First-principles data

r2SCAN+rVV10 run on rhombohedral CsGeBr3 in R3m finished: energy above hull = 0.0 meV/atom, cohesive energy = 3.10 eV/atom, density = 4.24 g/cm³